Relaxed structures from a DFT study of interstitial H near the interface of amorphous ZrO2 on amorphous Al2O3

They can include metastable forms and reference structures, such as a clean host or a free molecule. Learned potentials proposed many of the starting structures, and made any amorphous part.

A periodic cell (Al104HO316Zr80, net moment 1 μB), relaxed in HSE06:
501
Lattice="11 11 0 -11 11 0 0 0 23.5601" pbc="T T T"
O 0.702 4.521 0.142
Al 3.269 7.161 0.089
O 0.701 15.519 0.105
Zr 0.01 6.567 0.164
Zr -0.021 17.539 0.198
Zr 1.174 20.486 0.186
Zr 1.085 9.472 0.402
O -8.701 11.204 0.426
Zr -6.371 13.222 0.423
Zr 4.629 13.267 0.447
O -1.409 3.082 0.514
O -3.929 7.244 0.504
O 6.931 7.205 0.518
O -1.402 14.073 0.512
O 3.853 16.373 0.497
O 3.732 5.45 0.559
O 2.294 11.14 0.581
Zr -2.896 12.779 0.796
Zr 8.119 12.772 0.789
Zr 4.422 10.018 1.043
O -1.207 19.044 1.037
O -0.943 8.269 1.065
Zr -2.992 8.892 1.06
Zr 7.927 8.854 1.074
Zr -6.57 10 1.05
O 1.628 7.57 1.26
O -6.708 7.753 1.445
O 4.343 7.807 1.438
O -2.474 10.928 1.415
O 8.647 10.915 1.368
O 1.305 18.737 1.421
O 0.864 1.986 1.625
O -3.586 4.995 1.637
O -3.57 15.978 1.581
O 6.259 9.874 1.749
O 0.816 12.895 1.655
O -4.753 9.775 1.754
Zr 5.361 5.822 1.869
H 10.47 10.601 1.896
Zr -5.673 5.742 1.985
O -6.711 12.012 1.985
O 4.31 12.085 2.001
O -6.012 14.64 1.977
O -0.765 5.853 2.117
O 4.993 14.661 2.052
O -0.764 16.722 2.094
O 0.303 21.121 2.093
Zr -0.015 3.855 2.167
Zr -0.046 14.754 2.156
O 0.719 9.819 2.381
O -8.043 9.829 2.492
O 6.941 12.62 2.517
O -4.087 12.604 2.552
O 3.284 9.878 2.705
Zr -8.918 11.701 2.728
Zr 2.061 11.599 2.778
O 1.636 15.196 2.987
Zr -0.317 19.034 2.954
O 1.584 4.311 3.114
Zr -0.354 8.051 3.069
O -2.546 8.939 3.112
O 8.424 8.995 3.116
Zr 2.848 18.897 3.232
Zr 2.985 7.932 3.261
O 3.934 6.139 3.36
O -4.382 6.682 3.422
O 6.675 6.7 3.35
Zr -3.598 10.785 3.404
Zr 7.368 10.803 3.418
Zr -2.701 16.345 3.376
O 3.858 17.087 3.366
Zr -2.736 5.323 3.454
O -1.521 3.589 3.571
Zr -5.809 13.422 3.599
Zr 5.184 13.37 3.627
O -1.514 14.58 3.608
O 1.262 7.079 3.895
O 1.213 17.806 3.989
O -7.707 12.636 4.093
O 3.293 12.583 4.139
O -1.99 11.698 4.243
O 9.048 11.657 4.213
O -4.047 14.938 4.214
O 6.943 14.907 4.24
O -1.571 17.94 4.335
O -1.613 6.956 4.386
O -10 11.711 4.422
O -4.916 9.62 4.484
O 6.099 9.605 4.489
O 0.976 11.715 4.477
Zr 2.617 15.884 4.525
Zr 2.677 4.997 4.618
O -6.569 14.943 4.694
O 4.404 14.901 4.743
O 0.04 19.986 4.815
Zr -3.534 7.956 4.891
Zr 7.506 7.969 4.859
O -7.573 8.498 5.029
O -0.09 8.956 4.962
Zr 8.374 13.457 5.021
O 3.491 8.411 5.126
O 6.515 12.41 5.056
Zr -2.666 13.508 5.059
O -4.548 12.509 5.158
Zr -0.603 10.826 5.54
Zr 10.407 10.762 5.526
O 1.709 14.353 5.624
O 1.846 3.399 5.659
O -3.449 5.965 5.712
O 8.589 9.521 5.733
O -2.475 9.584 5.701
O -3.463 17.016 5.702
Zr 0.182 18.111 5.78
Zr -8.687 12.389 5.949
Zr 2.337 12.402 5.989
Zr -5.148 15.784 5.99
Zr 5.848 15.756 6.027
Zr -0.089 7.149 6.083
Zr -6.241 9.45 6.141
O 1.619 5.937 6.16
Zr 4.81 9.449 6.17
O 1.784 16.834 6.196
O -0.948 1.876 6.259
O -0.755 5.155 6.275
O -6.871 11.417 6.276
O 4.18 11.425 6.337
O -0.982 12.933 6.282
O 4.162 5.907 6.459
O -0.724 16.413 6.495
O -4.506 8.334 6.649
O 6.486 8.307 6.622
O 4.314 16.989 6.579
O -3.204 3.431 6.692
O -9.707 10.832 6.749
O -3.199 14.563 6.697
O 1.282 10.879 6.79
Zr 0.771 4.119 7.221
O 4.959 14.235 7.214
O -6.085 14.275 7.179
Zr 0.78 15.144 7.262
O 1.119 8.106 7.446
Zr -5.28 12.414 7.442
O 1.084 19.025 7.385
Zr -2.44 5.205 7.53
Zr 5.79 12.357 7.512
Zr -3.203 9.735 7.577
O 9.964 10.412 7.593
O -1.082 10.482 7.603
O 7.806 11.744 7.627
O -3.237 11.838 7.621
Zr -2.521 16.374 7.568
Zr 2.883 6.904 7.682
O -1.547 7.252 7.664
Zr 7.881 9.52 7.655
Zr 2.935 17.867 7.747
O 1.603 2.299 7.892
O -7.26 8.755 7.942
O -5.195 10.362 7.912
O 1.672 13.349 7.922
O -2.078 18.528 7.924
O -4.485 5.239 8
O 3.777 8.726 7.965
O 5.856 10.304 7.98
O -4.581 16.317 7.977
Zr -1.441 1.556 8.232
Zr -1.445 12.635 8.261
O -0.952 3.704 8.404
O -0.921 14.715 8.435
Zr 0.768 20.816 8.426
O 1.569 5.444 8.537
Zr 0.745 9.884 8.464
O 1.612 16.434 8.581
O -7.003 11.995 8.89
O 4.039 11.986 8.939
Zr -5.89 15.221 9.024
Zr 5.168 15.204 9.045
O -4.84 13.415 9.217
O 6.207 13.385 9.264
O 4.106 6.049 9.444
O 0.033 0.719 9.508
O -2.632 9.238 9.457
Zr -6.68 10.044 9.541
Zr 4.339 10.021 9.547
O 0.032 11.767 9.513
O 4.163 17.037 9.477
O -2.351 5.558 9.559
O 8.457 9.477 9.644
O -2.367 16.562 9.591
O 3.234 3.627 9.758
O -8.793 10.404 9.795
O 2.21 10.418 9.81
Zr -8.748 12.756 9.767
Zr 2.299 12.772 9.798
O 3.28 14.628 9.783
Zr -1.512 7.425 9.904
O 0.064 8.717 10.038
Zr -1.578 18.494 9.97
O 0.094 19.677 10.029
O -2.02 2.159 10.1
O -2.038 13.185 10.127
O -5.225 8.518 10.169
O 5.805 8.499 10.181
O 2.295 7.394 10.281
O 2.353 18.389 10.275
Zr 2.16 5.328 10.479
Zr 2.217 16.305 10.506
O 0.844 3.728 10.644
Zr -1.368 4.033 10.609
Zr -1.358 15.077 10.623
O -5.148 10.964 10.675
O 0.877 14.745 10.669
O 5.789 10.947 10.765
O -0.339 6.071 11.091
Zr -6.5 7.292 11.11
Zr 4.499 7.267 11.088
Zr -5.395 12.897 11.1
Zr 5.62 12.891 11.146
O -5.382 15.049 11.06
O 5.639 15.038 11.08
O -0.384 17.078 11.12
Zr -3.695 9.622 11.175
Zr 7.276 9.66 11.247
Zr -0.807 0.836 11.442
O -7.301 12.589 11.445
O -7.329 9.127 11.458
O 3.675 9.093 11.452
Zr -0.783 11.869 11.457
O 3.706 12.636 11.486
O -2.53 7.858 11.579
Zr 1.572 8.937 11.559
O -2.597 18.867 11.631
Zr 1.568 19.938 11.555
O 1.292 1.432 11.739
O 1.306 12.448 11.758
O -2.744 11.325 11.914
O 8.22 11.379 11.961
O -2.719 4.465 12.141
O -2.733 15.467 12.146
O -0.814 2.715 12.241
O 3.259 5.918 12.199
O -4.801 6.567 12.198
O 6.166 6.561 12.222
O 3.277 16.925 12.221
Al -4.437 4.837 12.279
O -0.021 10.12 12.282
O -0.799 13.74 12.257
Al -4.452 15.832 12.273
O -0.037 21.1 12.287
Al 0.887 3.167 12.362
Al 0.902 14.185 12.381
Al -0.206 6.277 12.861
Al -8.266 12.214 12.909
Al 2.741 12.228 12.935
O -4.522 13.096 12.913
Al -0.217 17.282 12.878
O 1.151 7.458 13.011
O 6.471 13.121 12.961
O 1.154 18.458 13.01
Al -3.421 7.357 13.105
O -4.018 9.105 13.142
O 0.683 4.775 13.216
O 6.966 9.11 13.215
O 0.693 15.79 13.237
Al -3.463 18.355 13.151
O -8.887 10.476 13.412
O 2.125 10.478 13.411
O 2.21 2.883 13.545
Al -2.876 12.338 13.495
Al 8.124 12.354 13.529
O 2.221 13.902 13.566
O -1.874 6.33 13.684
O -1.887 17.325 13.706
Al 2.763 6.59 13.806
O -6.753 11.651 13.823
O 4.253 11.65 13.842
O -1.167 11.755 13.839
Al 2.76 17.597 13.818
O 9.833 11.75 13.856
O -4.356 4.644 14.042
O -4.369 15.626 14.038
Al -2.57 4.567 14.129
O -7.436 8.196 14.142
Al 0.33 10.682 14.05
Al -2.582 15.563 14.129
Al 0.32 21.674 14.06
O 3.559 8.191 14.154
Al -7.413 10.024 14.432
Al 3.583 10.02 14.442
Al -5.366 12.53 14.392
Al 5.628 12.538 14.423
O -2.347 13.827 14.437
O -2.334 2.836 14.452
O 4.391 5.87 14.665
O -3.961 11.461 14.693
O 7.037 11.48 14.739
O 4.398 16.88 14.669
Al 1.523 4.073 14.84
Al -4.134 9.687 14.818
O -4.209 7.343 14.893
O 6.771 7.309 14.928
Al 6.851 9.712 14.87
Al 1.517 15.085 14.854
O 0.85 1.186 15.099
Al -0.772 2.116 15.096
O 0.85 12.201 15.082
Al -0.78 13.126 15.081
O 1.955 5.819 15.246
Al -6.078 7.55 15.182
Al 4.909 7.537 15.197
Al -5.586 15.622 15.298
Al 5.423 15.634 15.3
O 1.955 16.829 15.263
O -5.804 9.505 15.425
O -0.184 9.648 15.389
O -0.199 20.637 15.399
O -0.167 3.826 15.498
O 5.178 9.502 15.454
O -5.765 13.822 15.548
O -0.178 14.836 15.506
O 5.228 13.839 15.562
O -2.765 9.184 15.817
O 8.214 9.174 15.856
O -2.568 5.216 15.964
O -7.933 10.79 15.96
O 3.051 10.797 15.96
O -2.579 16.206 15.979
Al -2.785 7.314 16.067
Al -2.807 18.303 16.098
O 2.388 3.179 16.169
Al -8.814 12.328 16.227
Al 2.175 12.335 16.23
O 2.375 14.189 16.183
O -1.017 7.086 16.376
O -1.034 18.082 16.402
Al -1.677 10.428 16.528
Al 9.314 10.418 16.548
O -1.378 12.228 16.488
O 9.612 12.216 16.497
Al -0.765 5.184 16.607
Al -0.776 16.186 16.626
Al 0.052 8.464 16.677
Al 0.041 19.458 16.69
O -6.66 7.383 16.845
O 4.316 7.354 16.858
Al 2.242 6.244 16.986
Al 2.227 17.243 17
O -5.167 15.875 17.062
O 5.851 15.897 17.057
Al -6.652 10.31 17.178
Al 4.335 10.315 17.175
O 1.618 7.918 17.334
Al -5.511 13.427 17.323
Al 5.49 13.426 17.329
O 1.613 18.919 17.345
O -5.724 11.753 17.445
O 5.277 11.752 17.434
Al -3.363 4.666 17.505
O 0.697 5.505 17.542
O -3.765 13.857 17.541
O 7.236 13.856 17.547
Al -3.381 15.669 17.513
O 0.688 16.517 17.571
O -3.629 7.158 17.658
Al -2.504 12.662 17.739
Al 8.492 12.655 17.749
O -3.66 18.138 17.683
O -0.65 9.712 17.804
O -2.984 10.984 17.792
O 8.01 10.975 17.822
O -0.656 20.702 17.821
O -8.563 12.539 17.939
O 2.445 12.54 17.94
Al 2.5 3.383 17.962
Al -5.366 7.633 17.981
Al 5.601 7.625 18.007
Al 2.515 14.379 17.972
O -1.445 4.367 18.104
O 3.163 5.17 18.066
O -1.438 15.377 18.126
O 3.164 16.187 18.077
O -5.453 9.356 18.197
O 5.524 9.351 18.19
O -8.03 10.067 18.401
O 2.964 10.075 18.396
Al 4.867 4.975 18.626
O -6.63 14.16 18.581
O 4.374 14.173 18.567
Al 4.874 15.989 18.614
Al 2.119 8.659 18.87
Al -4.1 10.239 18.885
Al 6.871 10.23 18.896
Al 2.115 19.659 18.878
O 1.125 3.551 19.136
O 1.144 14.551 19.15
Al 0.11 5.066 19.223
Al 0.117 16.042 19.245
O -1.876 2.039 19.32
O -3.402 5.119 19.251
O -5.686 6.589 19.333
O -1.89 13.049 19.316
O -3.412 16.109 19.259
O 5.28 6.574 19.36
Al -2.971 6.957 19.426
Al -0.327 10.378 19.416
Al -8.355 11.509 19.441
Al 2.651 11.508 19.447
Al -0.343 21.373 19.434
Al -3.022 17.942 19.47
O -1.242 6.815 19.632
O 7.611 8.822 19.697
O -3.301 8.853 19.664
O -1.294 17.858 19.704
Al -2.216 3.822 19.766
O 0.657 8.98 19.831
O -10.181 11.627 19.754
O 0.83 11.633 19.752
Al -2.22 14.824 19.77
O 0.659 19.98 19.846
O 1.117 6.23 20.177
O 3.02 7.929 20.169
O 3.012 18.907 20.178
O -4.318 11.424 20.262
O 6.649 11.414 20.268
O 1.077 17.219 20.255
Al 0.948 2.311 20.379
Al 0.963 13.307 20.395
O -5.694 15.42 20.442
O 5.293 15.438 20.427
O -8.298 13.002 20.471
O 2.718 13.012 20.466
Al 0.002 7.542 20.598
O -1.571 10.782 20.572
O 9.393 10.751 20.576
Al -7.069 14.215 20.584
Al 3.933 14.233 20.594
Al -0.02 18.561 20.63
O -0.788 4.229 20.747
O -7.278 10.641 20.749
Al -2.759 12.271 20.706
Al 8.22 12.257 20.694
O -0.78 15.211 20.743
O 3.7 10.645 20.764
Al 2.679 6.32 21.014
O -3.206 14.022 21.038
O 7.779 14.01 21.009
Al 2.659 17.313 21.042
Al -5.232 6.063 21.109
O -3.717 6.977 21.131
Al 5.674 6.067 21.177
O -3.781 17.947 21.188
Al -7.025 8.897 21.323
O 2.962 4.539 21.355
Al -3.745 8.705 21.366
Al 7.175 8.685 21.398
Al 3.916 8.892 21.388
Al -5.744 11.283 21.431
Al 5.224 11.295 21.447
O 2.942 15.544 21.379
O -5.337 9.371 21.624
O -5.981 13.213 21.6
O 5.022 13.24 21.603
O 5.607 9.379 21.7
Al -4.661 14.448 21.825
Al 6.354 14.45 21.837
O -6.619 6.949 21.88
O 4.291 6.96 21.935
O 0.423 2.424 22.095
O 0.423 13.397 22.105
O 0.015 8.05 22.3
Al -1.505 10.618 22.32
Al 9.427 10.592 22.336
O 0.099 19.094 22.335
O -4.574 5.069 22.528
O -2.562 12.007 22.484
O 8.397 12.001 22.468
Al -0.688 3.862 22.561
O -2.639 9.296 22.602
O 8.3 9.267 22.613
Al -0.681 14.847 22.551
O -4.658 16.045 22.581
O 1.928 6.367 22.667
O 2.02 17.418 22.776
O -1.633 16.497 22.939
O -1.615 5.497 22.975
O -7.83 8.906 23.016
O 3.077 8.939 23.048
O 0.001 21.893 23.003
Al 2.481 4.586 23.125
O 0.025 10.938 23.076
O -5.917 11.317 23.218
O 5.043 11.377 23.227
Al 2.483 15.553 23.151
O 2.778 2.823 23.442
Al 1.299 1.617 23.459
Al 1.249 12.527 23.496
O -4.449 13.674 23.486
O 6.559 13.716 23.502
O 2.746 13.782 23.469
Al -3.307 16.708 23.507
Al 3.547 18.09 23.506
Al -3.285 5.688 23.556

A periodic cell (Al104HO316Zr80, charge -1), relaxed in HSE06:
501
Lattice="11 11 0 -11 11 0 0 0 23.5601" pbc="T T T"
O 0.683 4.491 0.122
Al 3.272 7.117 0.092
Al 3.286 18.12 0.082
Zr 0.005 6.517 0.21
O 0.703 15.491 0.155
Zr 0.024 17.534 0.172
O -1.458 3.18 0.339
Zr 1.08 9.439 0.383
Zr -6.387 13.236 0.438
Zr 1.102 20.449 0.374
O -3.892 7.239 0.499
O 7.094 7.226 0.488
Zr 4.639 13.227 0.455
O -1.403 14.07 0.52
O 3.726 5.392 0.55
O -8.697 11.125 0.552
O 2.277 11.126 0.587
O 3.74 16.402 0.554
Zr -2.898 12.794 0.814
Zr 8.176 12.795 0.866
Zr 8.04 8.859 1.049
Zr -6.549 9.978 1.032
Zr 4.448 9.965 1.047
O -0.922 8.279 1.069
Zr -2.971 8.884 1.052
O -0.919 19.244 1.061
O 1.647 7.547 1.285
O 1.653 18.549 1.251
O 4.349 7.739 1.441
O -6.638 7.758 1.427
O -2.459 10.944 1.417
O 8.509 10.889 1.406
O 0.862 1.908 1.608
O -3.593 4.982 1.625
O -3.594 15.974 1.611
O 6.273 9.725 1.732
O -4.711 9.787 1.726
O 0.845 12.936 1.681
Zr -5.662 5.756 1.917
Zr 5.309 5.762 1.915
O 4.321 12.044 2.007
O -6.666 12.06 1.996
O -6.03 14.655 2.014
O 4.97 14.656 2.029
Zr -0.254 3.624 2.113
O -0.877 5.826 2.087
O -0.773 16.834 2.111
Zr -0.024 14.799 2.175
H -1.52 2.104 2.327
O 0.737 9.793 2.389
O 0.733 20.799 2.357
O -4.058 12.639 2.599
O 6.909 12.598 2.626
O 3.299 9.841 2.7
O -7.706 9.86 2.675
Zr -8.968 11.578 2.742
Zr 2.06 11.569 2.767
O 1.423 4.207 3.038
Zr -0.381 8.055 3.072
O -2.521 8.949 3.109
O 8.481 8.913 3.116
O 1.57 15.301 3.106
Zr -0.348 19.017 3.069
Zr 2.946 7.903 3.245
Zr 2.984 18.916 3.231
Zr 7.392 10.757 3.324
Zr -2.732 5.378 3.445
O 3.853 6.097 3.356
O -4.381 6.733 3.39
O 6.614 6.678 3.394
Zr -3.611 10.785 3.362
Zr -2.752 16.33 3.42
O 3.919 17.122 3.378
Zr -5.869 13.4 3.624
Zr 5.145 13.395 3.635
O -1.555 14.582 3.568
O -1.516 3.781 3.835
O 1.225 7.019 3.904
O 1.284 18.037 3.867
O -7.754 12.584 4.103
O 3.263 12.581 4.123
O -4.087 14.938 4.236
O 6.895 14.949 4.228
O -2.017 11.68 4.259
O -1.614 6.986 4.413
O 8.896 11.623 4.384
O -10.068 11.699 4.449
O -1.607 17.931 4.387
Zr 2.489 4.915 4.459
O -4.906 9.64 4.485
O 6.133 9.651 4.514
O 0.951 11.723 4.464
Zr 2.625 16.008 4.61
O -6.661 14.939 4.694
O 4.361 14.929 4.721
Zr -3.545 7.974 4.886
Zr 7.464 7.952 4.9
O -0.059 8.965 4.948
O -0.043 19.938 4.937
Zr -2.69 13.488 5.03
Zr 8.324 13.519 5.047
O -7.52 8.422 5.108
O 3.479 8.41 5.112
O -4.596 12.524 5.191
O 6.345 12.61 5.271
Zr -0.616 10.813 5.543
O 1.754 3.376 5.64
Zr 10.386 10.785 5.557
O -3.485 6.002 5.707
O -2.456 9.562 5.722
O 1.795 14.414 5.666
O -3.484 16.989 5.724
O 8.619 9.418 5.79
Zr -8.716 12.399 5.949
Zr 2.294 12.412 5.961
Zr -5.21 15.782 5.992
Zr 5.815 15.761 5.987
O 1.643 5.912 6.142
Zr -0.061 7.157 6.069
Zr -0.134 18.163 6.112
Zr -6.233 9.477 6.151
Zr 4.764 9.466 6.163
O 1.585 16.956 6.172
O -0.961 1.937 6.285
O -6.893 11.438 6.315
O 4.092 11.421 6.33
O -0.985 12.927 6.273
O -0.789 16.172 6.303
O -0.761 5.223 6.352
O 4.153 16.935 6.467
O 4.252 5.986 6.555
O -3.227 3.502 6.714
O -4.519 8.348 6.655
O 6.475 8.344 6.665
O -3.24 14.464 6.709
O -9.741 10.864 6.778
O 1.258 10.874 6.781
Zr 0.766 4.141 7.23
O -6.116 14.294 7.197
O 4.871 14.304 7.214
Zr 0.751 15.146 7.233
O 1.116 8.104 7.444
Zr -5.265 12.438 7.432
Zr 5.732 12.445 7.41
Zr -2.486 5.283 7.533
Zr -2.49 16.229 7.543
O 1.101 19.117 7.459
Zr -3.195 9.714 7.59
Zr 7.795 9.721 7.6
O -1.083 10.479 7.61
O 9.917 10.489 7.626
O -3.227 11.816 7.629
O 7.775 11.82 7.607
Zr 2.905 6.908 7.676
O -1.594 7.319 7.688
Zr 2.876 17.92 7.675
O -1.555 18.247 7.711
O 1.621 2.333 7.914
O -5.189 10.384 7.926
O 5.807 10.392 7.929
O 1.59 13.335 7.923
O -4.559 5.316 7.964
O -7.235 8.757 7.958
O 3.764 8.764 7.966
O -4.535 16.285 7.984
Zr -1.448 1.629 8.24
Zr -1.449 12.617 8.245
O -0.952 3.739 8.435
O -0.966 14.732 8.431
O 1.593 5.465 8.543
Zr 0.746 9.885 8.461
O 1.572 16.466 8.549
Zr 0.743 20.893 8.475
O -6.981 12.025 8.932
O 4.012 12.034 8.943
Zr -5.873 15.251 9.031
Zr 5.13 15.254 9.029
O -4.822 13.439 9.212
O 6.185 13.445 9.207
O 4.107 17.08 9.446
O 0.024 0.771 9.52
O 4.117 6.076 9.469
O 8.363 9.239 9.477
O -2.625 9.273 9.489
Zr -6.674 10.06 9.538
Zr 4.324 10.067 9.542
O 0.009 11.75 9.523
O -2.386 5.587 9.564
O -2.389 16.567 9.581
O 3.248 3.653 9.78
O -8.793 10.438 9.809
O 2.202 10.437 9.805
Zr -8.726 12.796 9.784
Zr 2.273 12.799 9.788
O 3.245 14.658 9.779
Zr -1.521 7.452 9.908
Zr -1.518 18.429 9.923
O 0.07 8.721 10.046
O -2.042 2.188 10.12
O -2.044 13.184 10.12
O 0.062 19.723 10.052
O -5.225 8.524 10.172
O 5.773 8.525 10.181
O 2.308 7.414 10.322
O 2.301 18.413 10.313
Zr 2.175 5.342 10.485
Zr 2.17 16.339 10.485
Zr -1.375 4.068 10.61
Zr -1.38 15.058 10.623
O 0.856 3.75 10.651
O -5.155 10.97 10.698
O 5.851 10.97 10.697
O 0.851 14.745 10.656
O -0.356 6.082 11.094
Zr -6.52 7.3 11.095
Zr 4.479 7.304 11.108
Zr -5.393 12.909 11.087
Zr 5.605 12.911 11.076
O -5.376 15.059 11.064
O 5.618 15.063 11.063
O -0.354 17.076 11.105
Zr -3.706 9.627 11.192
Zr 7.295 9.621 11.192
Zr -0.789 0.874 11.455
O -7.328 9.138 11.454
O 3.671 9.148 11.458
Zr -0.791 11.862 11.458
O -7.294 12.625 11.471
O 3.705 12.628 11.476
O -2.541 7.866 11.591
Zr 1.571 8.96 11.571
O -2.536 18.862 11.6
Zr 1.569 19.955 11.575
O 1.3 1.458 11.752
O 1.299 12.453 11.752
O -2.748 11.331 11.925
O 8.257 11.325 11.917
O -2.736 4.481 12.133
O -2.734 15.474 12.146
O -0.808 2.75 12.247
O 3.267 5.921 12.213
O -4.818 6.582 12.198
O 6.184 6.578 12.205
O 3.265 16.924 12.206
Al -4.455 4.852 12.266
O -0.033 10.122 12.295
O -0.81 13.739 12.254
Al -4.454 15.848 12.273
O -0.03 21.127 12.289
Al 0.895 3.194 12.368
Al 0.892 14.188 12.374
Al -0.211 6.292 12.863
Al -8.263 12.232 12.921
Al 2.738 12.229 12.926
O -4.525 13.099 12.91
O 6.474 13.093 12.903
Al -0.21 17.286 12.875
O 1.148 7.47 13.019
O 1.147 18.466 13.023
Al -3.431 7.36 13.112
Al -3.432 18.358 13.12
O 0.691 4.798 13.222
O -4.021 9.111 13.16
O 6.975 9.108 13.16
O 0.688 15.791 13.229
O -8.882 10.481 13.406
O 2.116 10.48 13.412
Al -2.88 12.343 13.499
Al 8.117 12.342 13.491
O 2.211 2.902 13.556
O 2.209 13.897 13.561
O -1.878 6.331 13.683
O -1.879 17.326 13.693
Al 2.761 6.594 13.812
O -6.758 11.658 13.837
O 4.239 11.656 13.846
O -1.17 11.758 13.849
O 9.83 11.763 13.839
Al 2.765 17.59 13.812
O -4.367 4.643 14.027
O -4.367 15.64 14.035
Al -2.581 4.567 14.115
O -7.437 8.195 14.139
O 3.565 8.194 14.14
Al -10.678 10.684 14.057
Al 0.323 10.681 14.065
Al -2.581 15.564 14.127
O -2.352 2.832 14.431
Al -7.416 10.023 14.43
Al 3.583 10.022 14.437
Al -5.368 12.54 14.39
Al 5.633 12.539 14.388
O -2.349 13.83 14.44
O 4.396 5.882 14.672
O -3.966 11.47 14.699
O 7.037 11.469 14.695
O 4.398 16.883 14.662
Al 1.519 4.079 14.848
Al -4.138 9.698 14.831
Al 6.861 9.699 14.831
O -4.213 7.337 14.9
O 6.789 7.332 14.904
Al 1.522 15.071 14.856
O 0.845 1.193 15.091
Al -0.787 2.123 15.084
O 0.847 12.19 15.099
Al -0.783 13.12 15.091
Al -6.08 7.55 15.185
Al 4.92 7.55 15.19
O 1.957 5.822 15.254
Al -5.581 15.633 15.299
Al 5.422 15.635 15.293
O 1.963 16.814 15.255
O -5.81 9.505 15.427
O 5.191 9.503 15.428
O -0.19 9.642 15.402
O -0.19 20.641 15.391
O -0.178 3.83 15.488
O -5.768 13.837 15.54
O 5.238 13.841 15.533
O -0.175 14.826 15.497
O -2.773 9.185 15.829
O 8.226 9.182 15.829
O -2.577 5.216 15.956
O -7.95 10.777 15.954
O 3.045 10.767 15.965
O -2.573 16.208 15.969
Al -2.799 7.315 16.083
Al -2.797 18.311 16.087
O 2.38 3.177 16.173
Al -8.818 12.322 16.224
Al 2.183 12.316 16.238
O 2.382 14.17 16.184
O -1.026 7.087 16.387
O -1.024 18.081 16.387
Al -1.68 10.421 16.545
Al 9.318 10.42 16.541
O -1.389 12.22 16.494
O 9.607 12.219 16.488
Al -0.778 5.184 16.604
Al -0.773 16.178 16.616
Al 0.049 8.46 16.693
Al 0.052 19.457 16.68
O -6.663 7.378 16.848
O 4.344 7.386 16.855
Al 2.227 6.236 16.995
Al 2.234 17.227 16.997
O -5.152 15.889 17.057
O 5.847 15.885 17.053
Al -6.652 10.3 17.165
Al 4.346 10.304 17.177
O 1.616 7.91 17.348
Al -5.513 13.423 17.31
Al 5.492 13.429 17.306
O 1.617 18.903 17.338
O -5.733 11.753 17.411
O 5.265 11.759 17.391
Al -3.366 4.658 17.495
O 0.688 5.497 17.541
O -3.768 13.847 17.526
O 7.237 13.849 17.528
Al -3.368 15.652 17.504
O 0.695 16.488 17.548
O -3.643 7.159 17.671
Al -2.513 12.652 17.747
Al 8.491 12.651 17.75
O -3.64 18.155 17.677
O -0.647 9.71 17.821
O -2.987 10.972 17.811
O 8.017 10.97 17.817
O -0.65 20.699 17.809
O -8.54 12.526 17.931
O 2.457 12.522 17.947
Al 2.523 3.369 17.963
Al -5.382 7.629 18
Al 5.624 7.638 18.006
Al 2.526 14.364 17.977
O -1.45 4.362 18.091
O 3.171 5.174 18.06
O -1.439 15.356 18.11
O 3.176 16.167 18.069
O -5.45 9.357 18.191
O 5.557 9.367 18.2
O -8.022 10.047 18.388
O 2.979 10.052 18.406
Al 4.88 4.985 18.623
O -6.615 14.168 18.568
O 4.393 14.161 18.574
Al 4.887 15.976 18.631
Al 2.123 8.643 18.89
Al -4.1 10.222 18.906
Al 6.915 10.217 18.922
Al 2.127 19.638 18.877
O 1.143 3.535 19.127
O 1.148 14.529 19.147
Al 0.123 5.044 19.218
O -3.409 5.111 19.237
Al 0.126 16.03 19.229
O -3.406 16.1 19.245
O -1.892 2.047 19.321
O -1.905 13.046 19.32
O -5.704 6.58 19.351
O 5.299 6.584 19.353
Al -0.319 10.369 19.438
Al -8.327 11.482 19.434
Al -0.322 21.358 19.424
Al -2.998 6.944 19.454
Al 2.671 11.488 19.456
Al -2.998 17.931 19.458
O -1.268 6.842 19.671
O -3.333 8.836 19.7
O 7.671 8.819 19.706
O -10.151 11.606 19.735
O -1.267 17.809 19.669
Al -2.227 3.824 19.757
O 0.66 8.967 19.849
O 0.848 11.619 19.768
Al -2.213 14.821 19.775
O 0.661 19.957 19.831
O 1.11 6.222 20.18
O 3.026 7.908 20.184
O 1.118 17.21 20.177
O 3.026 18.902 20.174
O -4.326 11.408 20.275
O 6.685 11.404 20.29
Al 0.988 2.283 20.363
O -8.262 12.984 20.445
Al 0.992 13.297 20.406
O -5.694 15.431 20.442
O 5.313 15.43 20.449
O 2.745 12.99 20.467
Al -0.003 7.533 20.634
O -1.569 10.787 20.581
O 9.431 10.773 20.567
Al -7.054 14.212 20.586
Al 3.968 14.207 20.6
Al 0.003 18.522 20.607
O -0.781 4.243 20.701
Al -2.769 12.269 20.716
Al 8.246 12.275 20.73
O -0.771 15.207 20.746
O -7.276 10.615 20.754
O 3.729 10.619 20.771
Al 2.673 6.298 21.028
O -3.204 14.027 21.046
O 7.794 14.027 21.033
Al 2.684 17.288 21.02
Al -5.293 6.062 21.175
Al 5.694 6.069 21.175
O -3.761 6.953 21.155
O -3.755 17.938 21.166
O 2.952 4.515 21.354
Al -3.773 8.682 21.403
Al 7.229 8.671 21.41
Al -7.054 8.859 21.384
Al 3.944 8.863 21.398
Al -5.757 11.272 21.443
O 2.961 15.505 21.363
Al 5.254 11.267 21.46
O -5.963 13.215 21.59
O 5.052 13.217 21.621
O 5.646 9.346 21.693
O -5.358 9.355 21.691
Al -4.656 14.448 21.842
O -6.692 6.934 21.934
O 4.303 6.939 21.943
Al 6.375 14.437 21.89
O 0.444 2.404 22.059
O 0.439 13.396 22.113
O 0.067 8.05 22.339
Al -1.511 10.629 22.333
Al 9.495 10.62 22.319
O 0.046 19.028 22.309
Al -0.65 3.885 22.479
O -2.574 12.012 22.492
O 8.469 12.017 22.499
O -4.61 5.061 22.59
O -2.631 9.292 22.6
O 8.381 9.276 22.596
Al -0.675 14.834 22.563
O -4.636 16.052 22.583
O 1.93 6.337 22.678
O 1.937 17.327 22.671
O -1.601 5.566 22.904
O -7.896 8.91 23.043
O -1.609 16.474 22.962
Al 2.45 4.532 23.129
O 3.098 8.912 23.061
O 0.017 10.938 23.096
Al 2.478 15.528 23.134
O 0.041 21.924 23.055
O -5.939 11.346 23.221
O 5.058 11.33 23.236
O 2.755 2.759 23.421
Al 1.267 1.523 23.453
Al -3.255 5.679 23.549
Al 1.254 12.527 23.516
O -4.453 13.692 23.507
O 6.567 13.691 23.55
O 2.759 13.759 23.462
Al -3.282 16.67 23.534
